Calculated properties

- ordered Sc₀.₁₂₅Al₀.₈₇₅N [Cm, monoclinic], interstitial Pt (Ptᵢ), atomically ordered alloy: DD-RSH-CAM (remark: a lower state may be missing; not converged with the cell's size; this method missed its lab check on levels) zero-phonon line for electron capture in charge state +1 4.11 eV, E_rel (e⁻ capture at q = +1) 0.95 eV, average phonon energy for electron capture in charge state +1 68 meV, lower bound on the Huang–Rhys factor S for electron capture in charge state +1 14.1, classical activation energy for non-radiative electron capture by a centre of charge +1 2.64 eV, vertical emission energy for radiative electron capture by the +1 state 3.16 eV
- amorphous mixed oxide of indium, gallium and zinc in the atomic proportions 1:1:2, Zn atom (bonded to 5 O; 2.93 Å from the defect) at an O vacancy (charge 0; the missing O was bonded to 1 In, 1 Ga and 2 Zn; nearest metals Ga at 1.6 Å, In at 1.6 Å, Zn at 2.7 Å, Zn at 2.9 Å and Ga at 3.1 Å): HSE06 on r2SCAN geometries (remark: such values missed their lab check; a learned potential made the glass) ⁶⁷Zn quadrupolar coupling constant C_Q 16.3 MHz
- beta-Si₃N₄ [P6₃/m, hexagonal], complex formed by a Mg dopant on a Si site and Si on the N site (Mg_{Si}–Si_{N}), net charge +1, on the nitrogen lattice site with 3 N–Si bonds of 1.73 Å: DFT-r2SCAN QTAIM charge of a single N atom 1.8 Å away from the defect centre -2.33 e, mean Bader charge on 2 N atoms at 1.9 Å from the defect centre -2.30 e, QTAIM charge of a single Si atom 2.0 Å away from the defect centre 1.52 e, QTAIM charge of a single Si atom 2.9 Å away from the defect centre 2.27 e, QTAIM charge of a single N atom 2.9 Å away from the defect centre -2.31 e, QTAIM charge of a single Si atom 3.0 Å away from the defect centre 2.25 e
- HfO2 [Pca21], Al on Hf's site next to interstitial H, charge -1, spin 1/2, about C1 symmetry, nucleus: Hf with 7 O at 2.03 to 2.27 Å, 5.91 Å from the atom with the most spin: r2SCAN on HSE06 geometries (remark: this charge is never the stable one; the electron may be partly the host's own) Voronoi spin population of the atom 0.004 electrons
- bare TiN(100) surface, C atom (in C12H29N3Ta; bonded to N and 3 C) of the adsorbed product of the step Ta(NtBu)(NEt2)3 → Ta(NtBu)(NEt2)2* + NEt2*, coverage = 0.86/nm2: PBEsol ΔSCF on r2SCAN+rVV10 geometries (remark: not checked against measurements; the product may have lower forms; the hole is probably overscreened in this small cell) core-level C 1s binding-energy shift (relative to C bonded to N and 3 C in gaseous Ta(NtBu)(NEt2)3, after adding the adsorbate-free surface's work function) -0.96 eV
- Si(100)-(2×1), with one Cl on each dimer atom, etch step Cl(g) → Cl (on its neighbour Si), with none of the surface's bonds parted (the first reaction of Cl• near the Si-Si back bond of (*O)(*Si)(*SiCl)SiCl; O inserted in one of its back bonds), 1.18 nm² cell: r2SCAN+rVV10 (remark: a structure isn't fully relaxed; its electronic state is in doubt; without the halogen atom's spin-orbit coupling) ΔZPE of reaction (separated reactants → product) 0.01 eV
- HfC [Fm3̄m, cubic], Tiᵢ migration: DFT-r2SCAN (remark: not checked against measurements) E_m (3D) 1.88 eV, formation energy of the highest transition state for Ti migration, referenced to bulk Ti 8.91 eV
- amorphous gallium zinc oxide with an atomic Ga:Zn ratio of 1:5, Zn atom (bonded to 3 O and 1 H; to 4 O without the defect; 1.71 Å from the defect) at interstitial H (charge -1; as H on metal; nearest metals Zn at 1.6 Å, Zn at 1.7 Å, Zn at 2.5 Å, Zn at 3.0 Å and Ga at 3.0 Å): LAK on r2SCAN geometries (remark: such values missed their lab check; a learned potential made the glass; usually not the lowest form at this charge; includes a lasting rearrangement of the glass) ⁶⁷Zn quadrupolar coupling constant C_Q -15.6 MHz
- amorphous In-Ga-Zn oxide (In:Ga:Zn = 2:3:1), Ga atom (neighbours O at 1.81, 1.86, 1.86 and 1.90 Å; nearest metal Ga at 2.94 Å), defect-free, quenched sample 8: r2SCAN ΔSCF (remark: not checked against measurements; a learned potential made the glass) Ga 2p core-level binding energy shift relative to the Ga average in the defect-free film 0.34 eV
- Si₀.₅Ge₀.₅(100) with OH on the Si atom and H on the Ge atom of every dimer, alternating sides along the row, band of the antisymmetric Si-C stretch of CH3 bonded to Si (mixed with the rock of CH3 bonded to Si; 2 modes per cell) at the reacting site after the step O-H* + SiMe3(NMe2) → O-SiMe3* + HNMe2, computational cell 1.2 nm² in area: r2SCAN+rVV10 (remark: one random arrangement of the alloy; the product may have lower forms) avg. bond length (stretching bonds) 1.862 Å, Cartesian interatomic force constant along the bond 15.0 eV/Å², portion of the band attributable to the stated motion 61 %
- ScAl [Pm3̄m, cubic], vanadium dopant on a Sc site, chemical potentials bounded by the elemental phases or spontaneous vacancy formation, competing compounds not considered: PBEsol on r2SCAN geometries (remark: not checked against measurements) dissolution energy of V from bulk V (Sc-rich) 1.54 eV, dissolution energy of V from bulk V (Al-rich) 0.61 eV
- hexagonal La₂O₃ [P3̄m1, trigonal], Brᵢ migration, path: the lowest for long-range travel within one plane, charge +1: DFT-PBEsol (remark: not checked against measurements) lowest principal value of the elastic dipole difference, saddle point minus orientation-averaged ground state (positive = expansive) -10.1 eV, second-largest eigenvalue of the migration dipole tensor P_sad − ⟨P_gs⟩, ground state averaged over its orientations, positive sign for dilation -5.1 eV, largest principal value of the saddle-point elastic dipole tensor relative to the orientationally averaged ground-state dipole tensor (positive for lattice expansion) 1.3 eV
- bare GaN(10-10), surface Ga atom (bonded to H and 3 N; 0.2 Å above the adsorbate-free surface's top heavy atom) beside reacted SiH4 (split into SiH3 (on N) and H (on Ga)), coverage 1.01 per nm²: r2SCAN ΔSCF on r2SCAN+rVV10 geometries (remark: its lab check passed, but had no case like this; other products may be lower) Ga 2p3/2 binding energy shift relative to the substrate peak 0.46 eV, initial-state Ga 2p3/2 chemical shift referenced to the substrate signal 0.28 eV, final-state relaxation term in BE(Ga 2p3/2) − BE(substrate Ga 2p3/2) 0.18 eV
- reaction NiCp2* → Ni(Cp)* + (Cp)* on Al-terminated Ni2Al3(10-11): harmonic transition-state theory on RPBE//rev-vdW-DF2 (remark: DFT didn't follow the whole path; the saddle is mainly another motion than the bond's breaking) 200 °C forward rate constant, log10(k/s⁻¹) -0.3, 300 °C forward rate constant, log10(k/s⁻¹) 2.0, 400 °C forward rate constant, log10(k/s⁻¹) 3.7, base-10 logarithm of the per-site reverse rate constant in s⁻¹ at 300 °C and unit coverages -21.5, log10 γ at 300 °C, γ = reaction probability per gas-surface collision -9.1
- (101) surface of α-cristobalite SiO₂ bearing 2.4 trimethylsiloxy and 2.4 OH groups per square nanometer, Hf atom (in a molecule with no bond to the surface; bonded to 4 N) of intact adsorbed Hf(NEtMe)4, coverage = 0.61/nm2: HSE06 ΔSCF on r2SCAN+rVV10 geometries (remark: its lab check passed, but had no case like this; one of several forms of this termination; its calibration, in a metal, may not carry over; less sure for a transition metal in a compound) Hf 4f7/2 binding energy (referenced to the vacuum level of the adsorbate-free surface, calibrated to one measured line) 19.53 eV
- amorphous WO₃ network, reaction W-O + H2 → W-H + H-O of one molecule with one W-O bond, at a typical 1.69 Å W–O bond, attacked W bonded to 5 O, leaving O bonded to 1 W: PBE0-D3(BJ) on r2SCAN+rVV10 geometries (remark: a learned potential made the glass; its cells are open ones, with large voids; reducing the cations instead may be far more favourable; the attacked bond doesn't fully break) theoretical transition-state band gap at Γ 3.50 eV, theoretical zone-centre energy gap of the cell at the product geometry 3.66 eV
- amorphous In-Ga-Zn oxide (In:Ga:Zn = 1:1:4), O atom (bonded to 4 Zn at 1.92 to 2.13 Å), defect-free, quenched sample 5: r2SCAN with semicore states (remark: such values missed their lab check; a learned potential made the glass) nuclear quadrupole coupling constant C_Q of ¹⁷O 2.22 MHz
- fcc Rh Σ3(112)[11̄0] symmetrical tilt grain boundary with Pd solute, Rh substitutional site, 0.5 Å off the boundary plane, 1 solute/0.71 nm²: DFT-r2SCAN (remark: this method missed its lab check) energy change on moving the solute from a substitutional site in bulk Rh to the segregation site -0.11 eV
- CH₂CH₂NH₂(ads) on CoSi₂(110) with Co/Si termination: rev-vdW-DF2 (remark: this method missed its lab check) E_form (ref. CH₄(g), NH₃(g), H₂(g)) 0.57 eV
- step MoI₄* + SiH₃* → MoI₃* + SiH₃I* on the Mo/Si-terminated (110) facet of tetragonal MoSi₂: rev-vdW-DF2 r(Mo···I) of the scissile bond in the transition structure 3.50 Å, transition-state I–Si distance for the bond being formed 3.00 Å, rigid-slab imaginary frequency at the first-order saddle point, given as a positive number 44 cm^-1, transition-state net Bader charge of the adsorbate -0.89 e, ZPVE correction to the forward barrier height -0.01 eV
- AlN(0001), with NH2 on three in four of the top Al atoms and NH3 on the rest, then modified (NH2 replaced by F: 1.0 per nm²), recoil ejection of AlF from the surface, AlF recoiling as a unit along the outward normal, bound to the surface by 3 Al–N bonds, its Al initially 2.52 Å below the uppermost atom, 1.00 nm² supercell at 0 K: r2SCAN molecular dynamics (remark: not checked against measurements; may be off, as the trajectory didn't conserve energy well) estimated outward translational kinetic energy of emitted AlF(NH₂)₂ far from the surface, given a recoil of 15.69 eV 0.87 eV
- beta-Ga2O3 [C2/m], Fe on Ga's site next to Ge on Ga's site, charge 0, spin 2, on the Ga site with 4 O at a mean 1.84 Å and the Ga site with 6 O at a mean 2.00 Å, about C1 symmetry, nucleus: Ga with 4 O at 1.81 to 1.86 Å, 3.36 Å from the atom with the most spin: DFT-HSE06 (remark: the isotropic part lacks core polarization) smallest-magnitude principal value of the ⁶⁹Ga hyperfine tensor 8.57 MHz, middle principal value of A(⁶⁹Ga) by magnitude 9.14 MHz, principal value of A(⁶⁹Ga) with the greatest magnitude 10.8 MHz
- ZrO₂:(Ba,W) in the polar Pca2₁ phase, on 3.12% and 3.12% of cation sites respectively, fully relaxed (zero stress), one Zr₃₀BaWO₆₄ SQS realization, single ferroelectric domain, Voigt axes 1 ∥ long lattice vector and 3 ∥ P counted from fluorite: r2SCAN+rVV10 (remark: not checked against measurements) 33 component of the piezoelectric stress tensor e -2.11 C/m², 31 component of the piezoelectric stress tensor e -2.64 C/m², 32 component of the piezoelectric stress tensor e -1.99 C/m², 15 component of the piezoelectric stress tensor e -0.32 C/m², 24 component of the piezoelectric stress tensor e 0.82 C/m²
- single Cr atom adsorbed at the B step edge (triangular microfacet) of Ir(111): transition-state theory on r2SCAN+rVV10 (remark: this method missed its lab check on barriers; the search for paths was incomplete; a saddle lies slightly off the traced path) step-edge diffusion hop rate per path along the lower side of the step at 25 °C 250000 s⁻¹, step-edge diffusion hop rate per path along the lower side of the step at 100 °C 5.9e+06 s⁻¹, step-edge diffusion hop rate per path along the lower side of the step at 250 °C 2.2e+08 s⁻¹, step-edge diffusion hop rate per path along the lower side of the step at 400 °C 1.6e+09 s⁻¹